Computed values

* Al1 B1 N1 P1 (space group #156): rev-vdW-DF2 theoretical energy band gap 0.00 eV
* O6 Pb2 Sc1 Ta1 (space group #38), uniaxially strained by -0.5% along [001]: PBEsol0 theoretical energy band gap 4.47 eV
* ordered Sn0.5Ge0.25Si0.25O2 (space group #35), -2.4% biaxial strain parallel to (010): GGA-PBEsol theoretical energy band gap 1.91 eV
* Al2 B3 Ga1 N6 (space group #8), uniaxially strained by +3% along [100]: GGA-PBEsol theoretical energy band gap 3.74 eV
* Hf1 Li8 O6 (space group #148), uniaxially strained by +2% along [0001]: HSE06@PBE theoretical energy band gap 7.11 eV
* GaAlPSb (space group Pmm2): GW (G₀W₀@PBEsol) (remark: doubtful: the step to a band edge, which was taken from another method's bands, may not hold here) theoretical energy band gap 0.86 eV
* Li7 O6 Ta1 (space group #146), ε_biax = +1.5% in the (0001) plane, all other strains zero: r²SCAN theoretical energy band gap 4.85 eV
* 19H-carborundum, -1.5% biaxial strain parallel to (0001): r²SCAN theoretical energy band gap 2.28 eV; vs expt.: unstrained SiC (6H, P63mc): band gap 3.0 eV (298 K)